1. F-terminated α-cristobalite SiO<sub>2</sub>(101) (4.9 F nm⁻²), etch step (*O)SiF3 + H(g) → *OH + SiF3(g) (H• breaking the last Si-O back bond, from the O side; once the site has reacted with 2 HF), supercell cross-section 1.63 nm²: rev-vdW-DF2//r²SCAN+rVV10 (remark: not checked against measurements) adsorption energy before reaction (negative if bound) -0.05 eV, reaction energy (from the separated reactants to the separated products) 0.68 eV, reaction energy (from the separated reactants to the separated products, at the best site found) 0.52 eV, reaction energy (from the separated reactants to the adsorbed products, before desorption) 0.22 eV
2. Si(100)-2×1 slab with the dangling bond of every dimer atom saturated by one H, reaction Si-H* + AlMe2(OiPr) → Si-Me* + AlHMe(OiPr) (ligand's swap with surface hydrogen), slab area 1.18 nm² per cell: RPBE//r²SCAN+rVV10 (remark: not checked against measurements) adsorption energy before reaction (negative if bound) 0.40 eV, reaction energy (from the separated reactants to the separated products) 0.10 eV, reaction energy (from the separated reactants to the adsorbed products, before desorption) 0.40 eV, desorption energy of the gaseous product -0.30 eV